diamond cubic silicon, substitutional Cr, charge -1, spin 3/2, about C3v symmetry, nucleus: Si with 4 Si at 2.34 to 2.36 Å, 5.86 Å from the atom with the most spin, mean of 3 alike by r2SCAN on HSE06 geometries (remark: the isotropic part lacks core polarization) → ²⁹Si Fermi contact term -4.68 MHz, anisotropic part b of the silicon-29 hyperfine interaction (where A∥ = a + 2b) -0.35 MHz